DFT results

Task: estimate the MS1 result for AlBiS [C2/m] (remark: doubtful: it includes the strain energy of another functional's geometry).
Answer: formation enthalpy -0.6 eV per atom

Q: What does DFT-HSE06 give for SnSc2Se2Te2 [P1, #1]?
A: The formation enthalpy is -1.1 eV per atom.

Q: What does RPA@r²SCAN give for HfMoS2Te2 [P-6m2, #187]?
A: The formation enthalpy is -0.7 eV per atom.

Task: estimate the DFT-PBEsol result for magnesium silver aluminum sulfide (Mg2AgAlS4) [Aem2, #39].
Answer: formation enthalpy -1.1 eV per atom

Task: estimate the DFT-r2SCAN result for Nb3Co4Ge2Si2 [Immm, #71].
Answer: formation enthalpy -0.5 eV per atom

Task: estimate the MACE-MPA-0 (machine-learned potential) result for Sc4IrNi2Zn intermetallic [R-3m, #166].
Answer: formation enthalpy -0.6 eV per atom

Task: estimate the DFT (LDA) result for strontium iridium oxide (Sr6IrO) [P-31m, #162] (remark: doubtful: it includes the strain energy of another functional's geometry).
Answer: formation enthalpy -0.7 eV per atom

Task: estimate the DFT (LDA) result for LiIn2S3I [Cm, #8] (remark: doubtful: it includes the strain energy of another functional's geometry).
Answer: formation enthalpy -0.9 eV per atom

Task: estimate the DFT-r2SCAN result for gold manganese selenide (Au4MnSe4) [I-42m, #121].
Answer: formation enthalpy -0.1 eV per atom

Q: What does PET-OMat-S (machine-learned potential) give for Ga3AlN2P2 [Pm]?
A: The formation enthalpy is -0.4 eV per atom.

Q: What does PET-MAD-S 1.6 (machine-learned potential) give for RbTaI6 [R-3m] (remark: doubtful: it relaxed to a cell whose proportions differ from the given one's by over 8%)?
A: The formation enthalpy is -1.0 eV per atom.

Task: estimate the DFT-r2SCAN result for Na2LaSbTe3S [Pm, #6].
Answer: formation enthalpy -1.2 eV per atom

Task: estimate the DFT-r2SCAN result for tungsten titanium oxide (W2TiO6) [P-6m2, #187] (remark: doubtful: it includes the strain energy of another functional's geometry).
Answer: formation enthalpy -2.3 eV per atom

Task: estimate the TM result for lanthanum platinum silicide (La2Pt5Si2) [P4/mmm, #123].
Answer: formation enthalpy -1.0 eV per atom

Task: estimate the DFT-PBEsol result for Sc2Ta2BC2 [P1].
Answer: formation enthalpy -0.5 eV per atom

Task: estimate the RPA@r²SCAN result for Zr2Si3Ge [Amm2].
Answer: formation enthalpy -0.6 eV per atom

Q: What does PBEsol+D3 give for H5PCl2 [Imm2, #44]?
A: The formation enthalpy is -0.5 eV per atom.

Task: estimate the DFT-r2SCAN result for calcium lanthanum copper sulfide (CaLaCuS3) [Cmcm, #63].
Answer: formation enthalpy -1.9 eV per atom

Q: What does SevenNet-0 (machine-learned potential) give for indium gallium aluminum antimonide (InGaAlSb3) [P1, #1] (P1 ordered phase)?
A: The formation enthalpy is 0.0 eV per atom.

Q: What does DFT-PBEsol give for SbGaO3 [R3m]?
A: The formation enthalpy is -1.6 eV per atom.

Task: estimate the PET-OMat-S (machine-learned potential) result for vanadium molybdenum selenide (VMoSe4) [Cm, #8] (remark: doubtful: it includes the strain energy of another functional's geometry).
Answer: formation enthalpy -0.7 eV per atom

Task: estimate the DFT-HSE06 result for Sr2IrGa2 intermetallic [C2/m, #12].
Answer: formation enthalpy -0.5 eV per atom

Q: What does rev-vdW-DF2 give for C2BiO3 [C2/m]?
A: The formation enthalpy is -0.9 eV per atom.

Task: estimate the RPA@r²SCAN result for NiAuCu3In [P-6m2].
Answer: formation enthalpy 0.0 eV per atom